Calculated properties

1. Zn2LaSrSi2(11-20) in P-3m1, #164, 10.5 Å thick layer: WC density of states within about 0.2 eV of the Fermi level 0.516 states/eV per atom
2. Sc2HfPd3Ge3 in Amm2, (010) surface, 17.4 Å film: HSE06 hybrid DFT density of states within about 0.2 eV of the Fermi level 0.381 states/eV per atom
3. Au3Zr(100) in Pmmn, #59, 12.0 Å thick layer: rev-vdW-DF2 density of states within about 0.2 eV of the Fermi level 0.621 states/eV per atom
4. ScY2Mg(110) in P4mm, #99, 12.4 Å thick layer: HISS density of states within about 0.2 eV of the Fermi level 1.034 states/eV per atom
5. PtHf6Se2(10-10) in P-62m, #189, 19.2 Å thick layer: r2SCAN meta-GGA density of states within about 0.2 eV of the Fermi level 0.640 states/eV per atom
6. LuSn2 in Cmcm: r2SCAN+SOC density of states within about 0.2 eV of the Fermi level 0.393 states/eV per atom
7. Au5Pd4(010) in Immm, #71, 8.5 Å thick layer: DFT (PBEsol) density of states within about 0.2 eV of the Fermi level 0.879 states/eV per atom
8. WTa2B2 in P4/mbm, #127: DFT (PBEsol) density of states within about 0.2 eV of the Fermi level 0.225 states/eV per atom, shear modulus (Hill average) 220.1 GPa, Young's modulus (Hill average) 533.0 GPa, elastic constant C11 620.3 GPa, elastic constant C12 133.6 GPa, elastic constant C13 179.8 GPa